Computed values

## Zn5Tl2S8 (space group I-4m2)
PET-OMat-S (machine-learned potential) results
modulus of rigidity (Hill average): 23.99 GPa
Young's modulus E in the Hill approximation: 61.70 GPa
C$_{11}$: 86.85 GPa
C$_{12}$: 18.62 GPa
C$_{13}$: 38.05 GPa
C$_{33}$: 69.00 GPa

## tetragonal Al$_2$Co$_3$Cu (space group P4mm), -1.5% biaxial strain in the (001) plane
MACE-MPA-0 (machine-learned potential) results
remark: without LO-TO splitting
ω$_{max}$(Γ): 288 cm^-1

## tetragonal AlAs$_2$Ga$_2$N (space group I$\bar{4}$m2), at 10 GPa
DFT-PBEsol results
remark: doubtful: the gap is so narrow that the bands may be crossed or inverted
calculated min. direct gap: 0.069 eV

## rhombohedral As$_4$Ga$_3$In$_2$N (space group R3m), +2% biaxial strain in the (0001) plane
DFT-PBEsol results
remark: without LO-TO splitting
ω$_{max}$(Γ): 563 cm^-1

## trigonal LiScTe$_2$ (space group P$\bar{3}$m1)
DFT-PBEsol results
hole conductivity effective mass (directional harmonic mean): 0.252 m0
modulus of rigidity (Hill average): 27.23 GPa
Young's modulus E in the Hill approximation: 66.19 GPa
C$_{11}$: 80.99 GPa
C$_{12}$: 26.70 GPa

## rhombohedral ClH$_6$IO$_2$ (space group R3m), -2% biaxial strain in the (0001) plane
r2SCAN+D3(BJ) results
softest optical mode frequency at q = 0 (negative if unstable): 68.85 cm^-1

## hexagonal PdRh (space group P$\bar{6}$m2), on the lattice of PtPd
DFT-r2SCAN results
calculated bandgap: 0.00 eV

## tetragonal ordered Mg$_{0.6}$Zn$_{0.4}$O (space group I4/mmm)
SCAN results
calculated bandgap: 2.80 eV

## cubic ScTiW$_4$ (space group F$\bar{4}$3m), on the lattice of ScTiFe4
DFT-PBEsol results
softest optical mode frequency at q = 0 (negative if unstable): 110.6 cm^-1

## hexagonal Ga$_5$RhZr$_3$ (space group P$\bar{6}$2m)
DFT-PBEsol results
C$_{33}$: 218.2 GPa
C$_{44}$: 109.5 GPa
Poisson's ratio ν$_H$ in the Hill approximation: 0.271
aggregate compressional wave velocity V$_P$: 5.488 km s⁻¹
v$_t$ (polycrystal): 3.077 km s⁻¹
Debye characteristic temperature from elastic data: 397.7 K

## monoclinic FScSe (space group C2/m)
HSE06+D3(BJ) results
ΔH$_f$: -2.85 eV atom⁻¹

## tetragonal CuGa$_2$Pd (space group P4/mmm), on the lattice of PdCuAl2
DFT-PBEsol results
ρλ along the c-axis: 11.72 10⁻¹⁶ Ω m²